Hf2Zn (space group No. 139) by r2SCAN, for the best-conducting or the mean polarisation (remark: above a zero of ε1 at 1.20 eV that is too damped to count) → E_pl of the lowest plasmon mode (best-conducting or average polarization) 15.47 eV
Pr4GaGe3 (space group No. 25), wavelength: 633, thickness: 10 by PBEsol, for the best-conducting or the mean polarisation (remark: above a zero of ε1 at 0.95 eV that is too damped to count) → E_pl of the lowest plasmon mode (best-conducting or average polarization) 13.30 eV